Simulation summary

transition-state theory on r2SCAN+rVV10 gives a lone Rh adatom on a single pseudomorphic Rh layer supported on Ru(0001) (remark: not checked against measurements; the added element's arrangement is assumed; only a scale, as the barrier is under 3 kT) a rate per path of hopping in the easiest direction (400 °C) of 1.7e+11 s⁻¹.
transition-state theory on r2SCAN+rVV10 gives a single W atom adsorbed on Cu(100) (remark: this method missed its lab check on barriers; functionals disagree on its spin) a rate per path of hopping in the easiest direction (25 °C) of 14 s⁻¹, a rate per path of hopping in the easiest direction (100 °C) of 2600 s⁻¹, a rate per path of hopping in the easiest direction (250 °C) of 960000 s⁻¹ and a rate per path of hopping in the easiest direction (400 °C) of 2.6e+07 s⁻¹.